r²SCAN+rVV10 with HSE06 band edges predicts that Ta5N6(0001)/GeSe(100) (remark: this method failed a lab check: a barrier's change between two metals on one substrate) has an electron injection barrier of 0.0560 eV and a hole injection barrier of 1.28 eV. r²SCAN+rVV10 with HSE06 band edges predicts that hexagonal C(0001)/CsH(100) (remark: this method failed a lab check: a barrier's change between two metals on one substrate) has an electron injection barrier of 2.77 eV and a hole injection barrier of 0.455 eV. r²SCAN+rVV10 with HSE06 band edges gives C2/m CoGe(100) on Fd-3m C(110) (remark: this method failed a lab check: a barrier's change between two metals on one substrate) an electron injection barrier of 4.55 eV and a hole injection barrier of 0.750 eV. r²SCAN+rVV10 with HSE06 band edges predicts that the Ir(001)/La2O3(0001) (A-type sesquioxide structure) interface has an electron injection barrier of 2.72 eV. r²SCAN with HSE06 band edges gives Rh in contact with InGaAs2(001) (remark: this method failed a lab check: a barrier's change between two contacts on one III–V crystal; this method failed a lab check: a barrier's change between two nitrides or other such compounds on Si or Ge) an electron injection barrier of 0.0788 eV and a hole injection barrier of 0.440 eV. r²SCAN+rVV10 with HSE06 band edges predicts that Ni3Se2(10-11)/Ba3In2O6(001) (remark: this method failed a lab check: a barrier's change between two metals on one substrate) has an electron injection barrier of -0.0386 eV and a hole injection barrier of 2.15 eV. r²SCAN+rVV10 with HSE06 band edges predicts that Fm-3m Ag(110) on Pnma SrCaGe(001) (remark: this method failed a lab check: a barrier's change between two metals on one substrate) has an electron injection barrier of 0.643 eV and a hole injection barrier of 0.213 eV. r²SCAN+rVV10 with HSE06 band edges predicts that the monolayer WSi2N4/HfSiS interface (remark: this method failed a lab check: a barrier's change between two contacts, against spectra) has an electron injection barrier of 1.82 eV and a hole injection barrier of 0.875 eV.